Calculated properties

1. substrate-free HfO2 film with a thickness of 3 cation layers, cut parallel to the (001) plane of the polar Pca21 crystal, polar axis c, with 1 × (OH⁻ added on the positive face and H⁺ added on the negative face) per 26 Å² cell: HSE06 on r2SCAN+rVV10 geometries (remark: not checked against measurements; sensitive to the arrangement of H; the k-mesh can miss a band edge) ionisation energy E_I on the P+ side 6.89 eV, ionization energy of the negative polar surface 7.14 eV, P+ surface electron affinity 2.08 eV, electron affinity of the negative polar surface 2.34 eV, computed band gap (counting any surface states) 4.81 eV
2. slab model of the tetragonal Hf0.5Zr0.5O2 (101) surface (P42/nmc, free-standing, 5 cation layers), indexed on a 3.6 × 3.6 × 5.2 Å cell, Hf and Zr in alternate planes, with 2 H2O taken up on each face per 45 Å² cell: r2SCAN+rVV10 (remark: the same calculation in HSE06 missed its lab check; it may have no barrier to the lower form; sensitive to the arrangement of H; only metastable; the k-mesh can miss a band edge) ionisation energy from the bulk band edge (face with the higher vacuum level) 7.29 eV, ionisation potential from the bulk valence band maximum at the lower-vacuum-level face 6.87 eV
3. a free-standing (100) film of 6 cation layers cut from polar orthorhombic (Pca21) ZrO2, polar axis c, with 1 × (O replaced by 2 Cl) on each face per 26 Å² cell: one-shot HSE06 on r2SCAN+rVV10 orbitals and geometries (remark: this method missed its lab check; the k-mesh can miss a band edge) ionisation potential from the bulk valence band maximum averaged over the two faces 9.28 eV
4. freestanding GeO2 thin film with (001) surfaces and 10 cation layers derived from the orthorhombic α-PbO2-type structure (Pbcn), indexed on a 4.3 × 5.3 × 4.8 Å cell, bare: one-shot HSE06 on r2SCAN+rVV10 orbitals and geometries (remark: not checked against measurements; the k-mesh can miss a band edge) E_vac − E_VBM averaged over both surfaces 8.80 eV, mean electron affinity of the two faces 4.88 eV, computed band gap (counting any surface states) 3.92 eV
5. freestanding anatase-phase (I41/amd) TiO2 nanosheet with (101) faces and 4 cation layers, 2×1 cell, with 2 × (O replaced by 2 F) on each face per 39 Å² cell: r2SCAN+rVV10 (remark: not checked against measurements; the k-mesh can miss a band edge) E_vac − E_VBM averaged over both surfaces 9.60 eV, mean electron affinity of the two faces 6.76 eV, computed band gap (counting any surface states) 2.85 eV
6. a free-standing (-201) film of 6 cation layers cut from β (C2/m) Ga2O3, indexed on a 12.2 × 3.0 × 5.8 Å cell, 2×1 cell, with 2 H2O taken up on each face per 45 Å² cell: r2SCAN+rVV10 (remark: not checked against measurements; sensitive to the arrangement of H; the k-mesh can miss a band edge) E_vac − E_VBM averaged over both surfaces 7.42 eV, mean electron affinity of the two faces 4.71 eV, computed band gap (counting any surface states) 2.71 eV
7. unsupported (100) nanosheet of 8 cation layers taken from cubic rock-salt MgO (Fm-3m), 2×2 cell, with 2 H2O taken up on each face per 35 Å² cell: r2SCAN+rVV10 (remark: the same calculation in HSE06 missed its lab check; sensitive to the arrangement of H; the k-mesh can miss a band edge) ionisation potential from the bulk valence band maximum averaged over the two faces 5.64 eV
8. m-HfO2 (-111) slab in vacuum (P21/c, 6 cation layers), bare, doped with 1 Al for Hf and 1 F for O per 44 Å² cell, dopants in the outermost cation layer: r2SCAN+rVV10 (remark: not checked against measurements; the k-mesh can miss a band edge) vacuum level on the side nearer the dopants minus the valence band edge energy 6.77 eV, ionization energy (IE) on the side opposite the dopants 6.84 eV, electron affinity χ on the dopant side 2.58 eV, EA (far face) 2.65 eV, computed band gap (counting any surface states) 4.19 eV